intermetallic Sc4HfCo5 in P4/mmm | r2SCAN meta-GGA | magnetization 0.13 T | spin polarisation at the Fermi level 33 %
LiCaNp2O8 in C2/m | r2SCAN meta-GGA | magnetization 0.071 T | spin polarisation at the Fermi level 100 %
Cr3Se3S in Cm | r2SCAN meta-GGA | magnetization 0.86 T | spin polarisation at the Fermi level 100 %
Cu3Mn3Te2O16 in Cm | r2SCAN+U | magnetization 0.35 T | spin polarisation at the Fermi level 100 %